eta-Ta2N3 [Pnma] was studied in r²SCAN, where its electron occupation of the 5d subshell per tantalum atom equals 2.8, its Ta 5d-band center vs. E_F (occupied states) equals -5.03 eV, its electron occupation of the 2p subshell per nitrogen atom equals 4.1 and its N 2p-band center vs. E_F (occupied states) equals -4.80 eV.
CaIrRhSn2 [P4/nmm] was studied in r²SCAN, where its electron occupation of the 4d subshell per rhodium atom equals 8.6, its Rh 4d-band center vs. E_F (occupied states) equals -2.43 eV, its electron occupation of the 5d subshell per iridium atom equals 8.4, its Ir 5d-band center vs. E_F (occupied states) equals -2.62 eV, its electron occupation of the 5s subshell per tin atom equals 1.4 and its Sn 5s-band center vs. E_F (occupied states) equals -8.02 eV.